DFT results

According to r2SCAN+rVV10 with HSE06 band edges, Sr3P4 (Fdd2) has a p-type pinning energy E_pin(p) − E_VBM of -0.29 eV and a depth of the n-type pinning level below E_C of -0.48 eV.